formula & symmetry & system & method & remark & result \\
\hline
B20 cobalt monosilicide & - & (001) biaxial strain, ε = -3% & WC & doubtful & ⟨σ$_∥$⟩ (tension positive) -14.38 GPa \\
CdHgS$_2$ & P3m1 & - & PBEsol & without LO-TO splitting & maximum zone-center phonon frequency (no LO-TO splitting) 291 cm-1 \\
TiVO$_4$ & Pnc2 & -3% uniaxial deformation along [001] & r2SCAN & - & magnetic moment per atom 0.17 μB/atom \\
Ga$_5$NP$_3$As & Imm2 & - & GFN1-xTB (tight binding) & - & cell volume per atom 20.7 Å3/atom \\
Fe$_2$PtPdNi$_4$ & Pmmm & - & PET-OMat-S (machine-learned potential) & - & cell volume per atom 12.3 Å3/atom \\
magnesium carbodiimide (MgCN$_2$) & R$\bar{3}$m & - & HSE06@PBE & - & theoretical E$_g$ (direct) 5.865 eV \\
Ru$_3$Co & R$\bar{3}$m & - & PBEsol & - & mean magnitude of the group velocity on the Fermi surface 4.502 10⁵ m/s; near-E$_F$ spin polarization -11.55 %; polarization-averaged intraband plasma energy 8.368 eV; unscreened plasma energy in the basal plane 8.837 eV; free-carrier plasma energy in the c direction 7.342 eV; bulk resistivity × MFP, directional mean 4.152 10⁻¹⁶ Ω m² \\
WO3 & Pm-3m & -3% biaxial strain in the (110) plane & PBEsol & - & strain energy 37.90 meV/atom; ⟨σ$_∥$⟩ (tension positive) -15.44 GPa \\
Na2VF6 & C2/m & - & PET-OMat-S (machine-learned potential) & without LO-TO splitting & maximum zone-center phonon frequency (no LO-TO splitting) 588 cm-1 \\
Hf$_4$VCr$_2$N$_7$ & C2/m & - & PW91 & - & electronic DOS in a window of about ±0.4 eV centered on the Fermi energy 0.391 states/eV per atom; near-E$_F$ spin polarization 29.06 %; largest single-site spin moment (m$_{max}$) 2.762 μ_B \\
L12 MgAg3 & Pm-3m & - & r2SCAN+rVV10 & - & theoretical band gap E$_g$ 0.00 eV \\
yttrium orthoniobate (YNbO$_4$) & Cmmm & - & SevenNet-0 (machine-learned potential) & - & formation energy from the elements -2.99 eV/atom \\